Task: estimate the DFT (LDA) result for In2Ga2P2AsSb in C2 (1/1 superlattice) (remark: doubtful: it includes the strain energy of another functional's geometry).
Answer: E_f -0.2 eV per atom

Q: What does SevenNet-0 (machine-learned potential) give for HfTiCu3 in P4mm (1/1 superlattice)?
A: The E_f is -0.1 eV per atom.

Task: estimate the DFT (r2SCAN) result for Rb2Al2AsP in P2/c (2/2 superlattice).
Answer: E_f -0.6 eV per atom

Q: What does SOGGA11 give for Lu4Sb2BiAs in R-3m (2 + 2 superlattice) (remark: doubtful: it includes the strain energy of another functional's geometry)?
A: The E_f is -1.3 eV per atom.

Q: What does DFT (r2SCAN) give for InB2 in P6/mmm?
A: The E_f is 0.5 eV per atom.

Q: What does SCAN+rVV10 give for ZnCd5S2Te4 in P3m1 (remark: doubtful: it includes the strain energy of another functional's geometry)?
A: The E_f is -0.5 eV per atom.

Task: estimate the OFR2 result for V3Cr3Au2 in R-3 (2/2 superlattice) (remark: doubtful: it includes the strain energy of another functional's geometry).
Answer: E_f 0.1 eV per atom

Q: What does SevenNet-l3i5+D3(BJ) (machine-learned potential) give for Cd4SeTe3 in P3m1?
A: The E_f is -0.4 eV per atom.